DFT-r2SCAN gives the (210) surface of Ca4SeS3 in Pm-3m a specific surface energy of 0.78 J/m^2.
DFT-r2SCAN predicts that the (1-10) surface of Gd3CuO6 in P-1 has a specific surface energy of 0.91 J/m^2.
DFT-r2SCAN predicts that the (423) surface of Sr2Ru3O10 in C2 (remark: perhaps lowered by a distortion) has a specific surface energy of 0.68 J/m^2.
DFT-r2SCAN gives SrRh6As4 (11-21) in P-6m2 a specific surface energy of 1.27 J/m^2.
DFT-r2SCAN predicts that La6N5 (10-1) in C2/m has a specific surface energy of 0.66 J/m^2.
r2SCAN+U predicts that murdochite-type Ni6MnO8 (311) in Fm-3m (remark: may be polar) has a specific surface energy of 1.87 J/m^2.
DFT-r2SCAN gives Rb4HfO4 (101) in P-1 a specific surface energy of 0.30 J/m^2.
r2SCAN+rVV10 predicts that Nb6MoRu (104) in I4/mmm has a specific surface energy of 3.10 J/m^2.